DFT results

| formula | space group | system | theory | remark | result |
|---|---|---|---|---|---|
| Ga2Hg2Y | I4/mmm | - | DFT (PBEsol) | - | calculated band gap 0.0 eV |
| Au6MnTi | C2/m | - | DFT (PBEsol) | - | polycrystalline longitudinal sound velocity 3.731 km/s; speed of sound (shear waves, polycrystal) 1.648 km/s; θ_D from elastic constants 217.8 K |
| Mo8Nb | I4/mmm | - | PET-OMat-S (machine-learned potential) | - | second-order elastic constant C44 85.97 GPa; ν_VRH 0.310; polycrystalline longitudinal sound velocity 6.170 km/s; speed of sound (shear waves, polycrystal) 3.235 km/s; θ_D from elastic constants 427.1 K |
| Cd2Mg8Se3STe6 | Pm | - | DFT (r2SCAN) | - | calculated direct band gap 1.703 eV |
| AlCdPd2Sr | I-4m2 | same cell size and shape as SrPd2GaAl | hybrid DFT (HSE06) | - | density of states within about 0.2 eV of the Fermi energy 0.362 states/eV per atom; G_H 19.24 GPa; Young's modulus (Voigt–Reuss–Hill average) 54.08 GPa; second-order elastic constant C11 110.5 GPa; second-order elastic constant C12 74.28 GPa; second-order elastic constant C13 96.43 GPa |
| C18H10Cl2As2O4 | P2_1/c | - | rVV10 | - | incompressibility 17 GPa |
| FeMo2Pt9 | P4/mmm | - | DFT (r2SCAN) | - | net magnetic moment μ 0.7 μB per atom |
| Ba2AgSbO6 | I4/m | -2.4% uniaxial strain along [001] | hybrid DFT (HSE06) | doubtful: two programs disagree under PBEsol | hole effective mass m_h* harmonically averaged over directions 1.084 m_e |
| AlIn3Mn6Sn2Zr | P-6m2 | NSP calculation | MS-PBEl | - | density of states within about 0.4 eV of the Fermi energy 1.159 states/eV per atom |
| KAlSe2 | I4/mcm | -1.2% biaxial strain in the (001) plane | DFT (PBEsol) | - | mean atomic volume 25 Å³ per atom |
| Y4N2STeSe | P-1 | P-1 order with 80% unlike pairs | DFT (PBEsol) | - | electron effective mass m* 0.61 m_e |
| As2CsSe7V | C2 | - | OFR2 | doubtful: it includes the strain energy of another functional's geometry | heat of formation -0.4 eV/atom |
| Cu4Lu4Se7S | Imm2 | - | DFT (PBEsol) | - | heat of formation -1.0 eV/atom |
| LiPd2Zn | Fm-3m | - | optB88-vdW | - | density of states within about 0.2 eV of the Fermi energy 0.179 states/eV per atom; ⟨v_F⟩ 10.25 10⁵ m/s |
| Lu2NO | R-3m | - | SevenNet-l3i5 (machine-learned potential) | - | mean atomic volume 13 Å³ per atom |
| As2SnZn | Ama2 | - | hybrid DFT (HSE06) | doubtful: it includes the strain energy of another functional's geometry | relative energy E_rel (reference: I-42d ordering) 22.41 meV/atom |